First-principles data

Q: What does RPBE give for Al self-interstitial diffusion along the Σ5(310)[001] symmetric tilt grain boundary of CsCl-type IrAl (remark: not checked against measurements)?
A: The segregation energy relative to the same defect in bulk IrAl (negative = favourable) is -7.16 eV.